DFT results

## cubic diamond (C), Mg at a substitutional site
r2SCAN meta-GGA results
ε(+/0) − Ev: 0.88 eV
acceptor ionization energy (0/-): 1.68 eV
ε(-/2-) − Ev: 2.50 eV

## AlGa2Sb3 (I-4m2, No. 119), Mg incorporated on the Al sublattice
HSE06 hybrid DFT results
acceptor ionization energy (0/-): 0.02 eV
Ec − ε(0/-): 1.16 eV

## 4H-SiC (P63mc), F on C's site next to Sc on Si's site
HSE06 hybrid DFT results
ε(2+/+) − Ev: 1.47 eV
Ec − ε(2+/+): 1.67 eV
ε(+/0) − Ev: 1.59 eV
donor ionization energy (+/0): 1.55 eV
acceptor ionization energy (0/-): 2.78 eV
Ec − ε(0/-): 0.36 eV

## Tl2SiS3 (P-1, No. 2), Tl-on-S antisite, Wyckoff position 2i (0.13, 0.51, 0.23)
r²SCAN+rVV10 with HSE06 band edges results
remark: further charges may be stable
acceptor ionization energy (0/-): 1.97 eV
Ec − ε(0/-): 0.67 eV
ε(-/2-) − Ev: 2.51 eV
Ec − ε(-/2-): 0.13 eV

## rutile GeO2, Ge vacancy
HSE06 hybrid DFT results
remark: v_Ge(-4) may not be converged; v_Ge can rearrange into a lower defect
ε(3-/4-) − Ev: 2.03 eV
Ec − ε(3-/4-): 1.71 eV

## Hf2N2S (P-3m1, No. 164), Hf self-interstitial
r²SCAN with HSE06 band edges results
remark: further charges may be stable
ε(4+/3+) − Ev: 0.55 eV
Ec − ε(4+/3+): 1.22 eV
ε(3+/2+) − Ev: 0.60 eV
Ec − ε(3+/2+): 1.17 eV
ε(2+/0) − Ev: 1.29 eV
Ec − ε(2+/0): 0.47 eV

## GaAlP2 (I-42d), O on P's site
HSE06 hybrid DFT results
remark: further charges may be stable
ε(+/-) − Ev: 1.57 eV
Ec − ε(+/-): 0.71 eV

## HgRh2Se4 (Fd-3m), interstitial Rh
r²SCAN with HSE06 band edges results
ε(+/0) − Ev: 0.94 eV
donor ionization energy (+/0): 0.01 eV

## MgAs2 (I4122, No. 98), Ge incorporated on the As sublattice
DD-RSH-CAM results
ε(+/0) − Ev: 0.58 eV
donor ionization energy (+/0): 1.01 eV
acceptor ionization energy (0/-): 0.68 eV
Ec − ε(0/-): 0.90 eV

## SnIn2MgAs4 (I-42m, No. 121), Mg-on-In antisite
r²SCAN+rVV10 with HSE06 band edges results
acceptor ionization energy (0/-): 0.03 eV
Ec − ε(0/-): 0.89 eV

## Mg2BO3F (Pnma, No. 62), O-on-F antisite
r²SCAN with HSE06 band edges results
remark: further charges may be stable
acceptor ionization energy (0/-): 2.16 eV
Ec − ε(0/-): 4.38 eV

## antiperovskite Ca3BiN (Pm-3m), interstitial H
DD-RSH-CAM results
ε(+/0) − Ev: 1.08 eV
donor ionization energy (+/0): 0.00 eV